First-principles data

At the r2SCAN+rVV10//rev-vdW-DF2 level, Al/Ni-terminated NiAl(110): Al(Me-amd)(CH3)2* -> Al(CH3)2* + Me-amd* (Me-amd: N,N'-dimethylacetamidinate) (remark: the same calculation in rev-vdW-DF2 missed its lab check) shows an intrinsic activation energy of the surface step, from the adsorbed reactant of 0.29 eV and a transition-state energy referenced to the vapour-phase reactant of -1.25 eV. At the hybrid DFT (HSE06) level, the V_C–V_C center in 3C-silicon carbide (most favourable atomic arrangement for each defect charge) (remark: not checked against measurements) shows a P_min (q = +1, E_F at VBM), lowest principal value of the elastic dipole tensor P_ij (P > 0 for expansion) of -25.7 eV, a median eigenvalue of P_ij for q = +1 and E_F = E_v (positive = lattice expansion) of -2.6 eV and a largest eigenvalue of the defect force-dipole tensor at charge +1, with the Fermi level at the valence band edge (positive when the defect expands the lattice) of 14.4 eV. At the r2SCAN+rVV10 level, EtCOOH adsorbed on hydroxylated monoclinic ZrO2(-111), with 4.5 bridging OH per nm² (molecular adsorption, coverage 0.75 nm⁻²) (remark: not checked against measurements; at best metastable, as a reacted form is lower in r2SCAN+rVV10; a bond of the surface opens) shows an adsorption energy (negative if bound) of -1.54 eV. At the DFT (r2SCAN) level, a freestanding (10-10) thin film (t = 3.08 nm) of molybdenum phosphide (P-6m2) (22-atomic-layer slab, asymmetrically terminated, topmost layer P) (remark: not checked against measurements) shows an excess energy with respect to bulk at 0 K of 0.133 eV/atom and a surface excess energy based on nominal area at 0 K of 2.28 J/m². According to LDA on r2SCAN+rVV10 geometries, (001)-oriented polar orthorhombic Hf0.5Zr0.5O2 (space group Pca2_1) between short-circuited (110)-oriented molybdenum electrodes (8 cation planes thick, ordered alloy, bcc Mo strained to fit the film, abrupt single-domain model, polarization counted from cubic fluorite, with 1/2 O removed and 1/2 F added for each outermost cation at its top interface, polarized away from the top interface) (remark: not checked against measurements; includes any change in the interface's reconstruction) has an energy change from the stoichiometric interface (relative to O2 and F2 at 0 K, uncorrected) of 0.59 eV per O replaced. At the harmonic transition-state theory on r2SCAN+rVV10//rev-vdW-DF2 level, the reaction MoO2(NH2)Br2* → MoO2(NH)Br2* + H* on Mo/N-terminated β-Mo2N(001) (remark: the same calculation in rev-vdW-DF2 missed its lab check on barriers) shows a log10 k_fwd (s⁻¹) at 200 °C of -3.8, a log10 k_fwd (s⁻¹) at 300 °C of -0.8, a log10 k_fwd (s⁻¹) at 400 °C of 1.3 and a log10 of the backward rate constant in site⁻¹ s⁻¹ at 300 °C and unit coverages of 2.1. According to DFT-PBEsol, non-polar orthorhombic (Pbcn) Hf0.5Zr0.5O2 with W on 12.5% of the cation sites and compensating vacancies on 6.25% of the cation sites (stress-free, one quasi-random Zr14Hf12W4O64 cell) (remark: not checked against measurements) has a calculated band gap (counting any defect levels) of 2.7 eV. According to PBEsol at r2SCAN's lattice, B_In in zinc blende indium phosphide (F-43m) (charge 0, Td symmetry, local vibrational mode: the 2nd highest of 2, 3-fold degenerate, in a phonon gap) (remark: its lab check passed, but had no case like this) has a harmonic vibrational frequency (64-site supercell, single k-point) of 220 cm⁻¹. According to DFT-PBEsol, Si-doped tetragonal ZrO2 (P42/nmc) with 6.25% of the cation sites substituted (in-plane cell vectors of the polar phase's (111) plane scaled by -3% biaxial strain, own orientation of lowest energy, one special quasi-random Zr30Si2O64 cell) (remark: the same calculation in r2SCAN+rVV10 missed its lab check; the tetragonal cell is distorted, and is tetragonal only on average) has a mean static relative permittivity at constant strain of 31.8, a static permittivity normal to the film at fixed strain, with its fourfold axis at about 55° to the film's normal of 33.7, a lowest principal static dielectric constant at constant strain of 20.4, an intermediate principal value of the clamped static dielectric tensor of 34.1 and a largest principal static dielectric constant at fixed strain of 40.8. According to r2SCAN+rVV10, ZrO2 in the tetragonal P42/nmc phase with 3.12% gadolinium and 3.12% niobium substitution on the cation sublattice (relaxed lattice parameters and positions (zero stress), one Zr30GdNbO64 SQS, no configurational averaging) has a Q_Bader(Gd), mean of 2.22 e, a Q_Bader(Zr), mean of 2.70 e, a Q_Bader(Nb), mean of 2.84 e and a Q_Bader(O), mean of -1.34 e. According to HSE06 on r2SCAN geometries, an O atom (bonded to 3 In and 1 Ga; 2.71 Å from the defect) at an O vacancy holding one H (charge -1; as H on metal; the missing O was bonded to 3 In and 1 Ga; nearest metals In at 1.6 Å, In at 1.8 Å, In at 2.2 Å, Zn at 3.5 Å and Ga at 3.6 Å) in amorphous InGaZnO4 (remark: such values missed their lab check; a learned potential made the glass; metals trap two of the electrons, and in HSE06 such forms are almost never as stable as charge +1) has a ¹⁷O NMR quadrupolar coupling parameter C_Q of 5.23 MHz. At the ωB97M-V/C-PCM//B3LYP-D4 level, joint attack of aqueous H3PO4 and H3O⁺ on cluster-modeled low-k organosilicate (Si(CH3)3-OSiH3) with Si-O bond rupture (3 more waters included explicitly, 1 mol dm⁻³ etchant with its components already associated, proceeds directly with no adduct) (remark: this method missed its lab check) shows a ΔG‡(25 °C, largest rise from reactants or any earlier minimum) of 85.8 kJ/mol and a log10 of the Eyring rate constant per bond (s⁻¹) at 25 °C and 1 M preassociated etchant of -2.2. At the hybrid DFT (HSE06) level, polar orthorhombic (Pca21) ZrO2 with Gd on 6.25% of the cation sites and Ta on 6.25% of the cation sites (no applied stress, random alloy modelled by one Zr28Gd2Ta2O64 SQS, single-domain, axis convention: 1 the longest axis, 3 parallel to P on the fluorite-referenced branch) (remark: not checked against measurements) shows a piezoelectric strain coefficient d33 of -1.8 pm/V, a piezoelectric strain coefficient d31 of -5.1 pm/V, a piezoelectric strain coefficient d32 of -2.3 pm/V, a piezoelectric strain coefficient d15 of -4.2 pm/V, a piezoelectric strain coefficient d24 of 7.9 pm/V and an effective d33,f of a film clamped by its substrate, along c of -3.90 pm/V. According to r2SCAN+rVV10, one Y atom on free-standing graphene with a divacancy whose 4 rim atoms are each terminated by one H (at the global energy minimum) has a normal distance to the central plane of the 2D layer of 1.18 angstrom, a net atomic charge of Y from Bader analysis of 1.77 e and a shortest Y-C distance of 2.41 angstrom. According to PBEsol on HSE06 geometries, C_i in c-silicon (charge -1, spin 1/2, about Cs symmetry, nucleus: Si with 4 Si at 2.33 to 2.36 Å, 5.49 Å from the atom with the most spin, mean of 2 alike) (remark: the isotropic part lacks core polarization) has a ²⁹Si Fermi contact term of -23.4 MHz and an axial component b of the ²⁹Si hyperfine tensor (A∥ = a + 2b) of -0.56 MHz. According to RPBE//r2SCAN+rVV10, the reaction O-Sn(NMe2)3* + H → O-Sn(NMe2)2* + HNMe2 (ligand's removal by a hydrogen atom; following O-H* + Sn(NMe2)4 → O-Sn(NMe2)3* + HNMe2; the grafted Sn is bonded to one O of the surface) on hydroxylated α-cristobalite SiO2(101) with 4.9 single silanols per nm² (slab model with a 1.63 nm² lateral cell) (remark: not checked against measurements; the surface has already gained unpaired spins) has an E_ads before reaction (negative = bound) of -0.59 eV. According to hybrid DFT (HSE06), near-interfacial O_i defect in an a-HfO2/a-InGaZn4O7 stack (1.2 Å inside a-HfO2 from interface 1, coordinated by 2 O (q = +2) or by 2 Hf and 1 Zn (q = -2)) (remark: one site in one model; the defect moves or rebonds away from this site) has a net spin polarization N↑ − N↓ in charge state -1 of 1 μB, a nearest-neighbour distance of the O atom (O–Hf), q = -1 of 1.984 angstrom, an IAO atomic charge of O for the defect in charge state -1 of -0.87 e and a Hirshfeld spin population of the most spin-polarized atom, O, charge state -1 of 0.56 μB. According to rev-vdW-DF2, the H-transfer step from adsorbed CH3NHCCH2 to the Ni(111) surface, CH3NHCCH2* → CH2CNHCH2* + H* has a transition-state C–H bond length for the bond being broken of 1.49 angstrom, a rigid-slab imaginary frequency at the first-order saddle point, given as a positive number of 943 cm⁻¹, a net Bader charge on the adsorbate in the activated complex of -0.40 e and a ZPE correction to the forward barrier of -0.19 eV. According to r2SCAN-D4/SMD//B3LYP-D4, F⁻-promoted aqueous Si-Si hydrolysis in Si(OH)3-SiH3 (Si cluster model) (associative pathway, 3 additional explicit waters, etchant concentration 1 mol/L) (remark: this method missed its lab check; the change with temperature is unreliable) has a log10 of the per-bond transition state theory rate in s⁻¹ at 80 °C in 1 M etchant of 1.1. At the HSE06 (relaxed in HSE06) level, H interstitial in amorphous In-Ga-Zn-O (In:Ga:Zn = 1:1:4) (156-atom supercell, sample 4, E_F at the CBM, referenced to ½H2) (remark: a learned potential made the glass; not checked against measurements) shows a site-minimum formation energy, charge +1 of -0.83 eV and a ΔE_f(q = -1) at the lowest-energy site, with q = -1 limited to the hydride of 0.13 eV. According to DD-PBE0 on r2SCAN geometries, an extra Mo atom in organosilicate glass (SiCOH) with one methyl group to three Si (q = +1 e, Fermi level in mid-gap, arithmetic mean over the global-minimum sites of the cells) (remark: not checked against measurements; the glass is a bond-switching model) has a solution energy relative to a free Mo atom of -1.58 eV. According to transition-state theory on r2SCAN+rVV10 (no better than guessing on published processes), the initial uptake of RuO4 after the inhibitor 3-hexyne (100 Pa; a full layer wherever it stays) on uncovered Ru(0001) compared with a SiOCH surrogate, methylated amorphous SiO2 carrying 2.8 Si-bound CH3 and 1.4 OH per nm² (p_precursor = 10 Pa) (remark: this method missed its lab check on sticking probabilities; first steps on ideal surfaces, not a film's selectivity; one patch of a glass that a learned potential made; the slab may have a lower form; this approach missed its lab check on selectivity; uptake on Ru(0001) is rough; uptake on SiOCH may be too low) has a log10 of the ratio of the uptake rate on Ru(0001) to that on SiOCH at 150 °C of 13.2, a log10 of the ratio of the uptake rate on Ru(0001) to that on SiOCH at 250 °C of 11.5 and a log10 of the ratio of the uptake rate on Ru(0001) to that on SiOCH at 350 °C of 10.2. According to scalar-relativistic LDA, an isolated neutral O–Tl atom pair (energy: CM frame, scattering: classical, potential: repulsive part, state: lowest found) (remark: not checked against measurements) has a momentum-transfer cross section at 100 eV of 3.19 Å², a momentum-transfer cross section at 300 eV of 1.95 Å², a momentum-transfer cross section at 1000 eV of 1.01 Å² and a momentum-transfer cross section at 3000 eV of 0.487 Å². At the RPBE//rev-vdW-DF2 level, the reaction Ti(CH3C(CH3)O)* → Ti* + CH3C(CH3)O* on Si-terminated C49-TiSi2(021) (axes a < c < b) (remark: this method puts whole depositions too far uphill; the surface itself rearranges) shows an energy change of the surface reaction, each species adsorbed on its own of 0.95 eV. According to RPBE on rescaled r2SCAN geometries, the substitutional-interstitial Si-H pair (Si on the Al site) in aluminum (Fm-3m) (108 atoms in the defect-free supercell) (remark: not checked against measurements; takes r2SCAN's k-mesh correction, which is too large for this functional) has an E_bind for the most energetically favourable geometry found (positive if bound) of 0.003 eV. According to PBEsol on HSE06 geometries, the C_Si–B_Si center in β-silicon nitride (P63/m) (charge 0, spin 1/2, about C1 symmetry, nucleus: Si with 4 N at 1.72 to 1.73 Å, 1.72 Å from the atom with the most spin, the lower in isotropic coupling's size of 2 such) (remark: the isotropic part lacks core polarization) has a ²⁹Si Fermi contact term of 23.6 MHz and an axial component b of the ²⁹Si hyperfine tensor (A∥ = a + 2b) of 0.75 MHz. At the PBEsol ΔSCF on HSE06 geometries level, a Ga atom (bonded to 3 O at 1.80 to 1.83 Å and 1 N at 1.98 Å; 1.2 Å into the amorphous SiO2 from the interface at the N face (000-1) of Al0.25Ga0.75N) in a stack of SiO2/Al0.25Ga0.75N system (polar Al0.25Ga0.75N orientations) (remark: atoms' shifts narrowly missed their lab check; one small model of the interface; includes this model's interface dipole) shows a Ga 2p binding energy shift relative to the average inside the Al0.25Ga0.75N layer of 0.26 eV, an initial-state contribution to the Ga 2p core-level shift relative to the mean line inside the Al0.25Ga0.75N of -0.60 eV and a Ga 2p binding-energy shift due to final-state effects (reference: average line inside the Al0.25Ga0.75N) of 0.86 eV. At the B2GP-PLYP-D3(BJ)//ωB97X-D3(BJ) level, gaseous Mo(PH3) (name: (phosphine)molybdenum) (remark: the quintet is spin-contaminated, so the true gap may differ much; a species has a lower, rearranged form) shows an E_elec(S=2) − E_elec(S=3) of 0.39 eV. According to DLPNO-CCSD(T)/CBS//B3LYP-D4 plus ωB97M-V/SMD solvation with no outer waters, the formation of [ZrCl4(H2O)2] from [ZrCl3(H2O)4]⁺ and Cl⁻ in aqueous solution with release of 2 H2O (remark: the same calculation in ωB97M-V/SMD missed its lab check; the method's mean absolute error on like measurements is 9.5 log units) has a base-10 logarithm of the binding constant K at 25 °C of 11.0. According to PBEsol ΔSCF on r2SCAN geometries, an O atom (bonded to 2 Ti at 1.90 to 2.03 Å and 1 Zr at 2.11 Å; 1.8 Å into the amorphous ZrO2 from the electrode's outer plane) in a stack of amorphous ZrO2 capacitor with TiN(001) electrodes and 5.2 excess O atoms per nm² (remark: atoms' shifts narrowly missed their lab check; one small model of the interface; the shift's zero is unsure by a few tenths of an eV) has an O 1s core-level shift with respect to the mean binding energy in a-ZrO2 3–5.5 Å from the metal of -0.42 eV, an initial-state contribution to the O 1s core-level shift relative to the mean line in the amorphous ZrO2 at 3 to 5.5 Å from the metal of 0.17 eV and a core-hole screening contribution to the O 1s shift with respect to the average line in the amorphous ZrO2 between 3 and 5.5 Å from the metal of -0.59 eV. According to rev-vdW-DF2, atomic Si adsorbed on Co/Si-terminated CoSi(100) precovered with 16.2 Si per nm² (slab area 1.17 × 10⁻¹⁴ cm² per cell) (remark: this method missed its lab check on clean surfaces; the surface itself rearranges; the layer rearranges into a lower form than its reference; the layer is metastable) has a formation energy w.r.t. SiH4(g) + H2(g) of -0.51 eV and an adsorption energy difference from the bare surface (positive if weaker) of -0.20 eV. At the ωB97X-D3(BJ) level, the transition state of the gas-phase ligand exchange Rh(cod)Cp + Al(CH3)3 → Rh(CH3)(cod) + Al(CH3)2Cp (singlet path, step 1 of 2; cod: 1,5-cyclooctadiene) shows an interatomic distance R(Rh-C) for the bond cleaved during the reaction of 2.22 angstrom, a Mayer bond index of the Rh-C bond that the reaction cleaves of 1.17, an interatomic distance R(Al-C) for the bond cleaved during the reaction of 1.99 angstrom, a Mayer bond index of the Al-C bond that the reaction cleaves of 0.98, a Rh-C bond distance (bond that forms during the reaction) of 3.00 angstrom and a Rh–C Mayer BO (bond made in the reaction) of 0.09.